Calculations on Nb6AlGaC2 in Amm2 with DFT-PBEsol yield an average volume per atom of 14.7 Å³/atom.
Calculations on tetragonal MgCuZn₂Se₄ in I4̄2m (+1% strain applied along the [100] axis) with DFT-PBEsol yield an average volume per atom of 22.7 Å³/atom.